{"formula": "hexagonal Mn5Ir", "sg": "P-62m", "case": "(10-10) face, 7.6 Å film", "xc": "DFT-PBEsol", "work function φ [eV]": 4.39}